Crystal; Symmetry; Functional; Calculated VBM–CBM gap [eV]
Pd₉NiAg₂; P4/mmm, no. 123; PBEsol+DMFT; 0.00